Crystal & Symmetry & Method & Energy of mixing from Cs2Hg3Sn2S8 and Rb2Hg3Sn2S8 in the P-1 structure [meV/atom] \\
\hline
CsRbHg₃Sn₂S₈ & P1 & optB88-vdW & 0.941 \\